Calculated properties

A surface Ir atom (bonded to H and 9 Ir, and to C of the adsorbate; level with the adsorbate-free surface's top heavy atom) beside reacted BMe3 (split into C2H6B (on Ir) and CH3 (on Ir)) on pristine Ir(111) (areal coverage of 0.98 per square nanometer) was studied in r²SCAN+rVV10 (remark: other products may be lower), where its bond length Ir-H equals 1.83 Å, its shortest bond length Ir-Ir equals 2.67 Å, its longest bond length Ir-Ir equals 2.78 Å and its bond length Ir-C (to the adsorbate) equals 2.34 Å.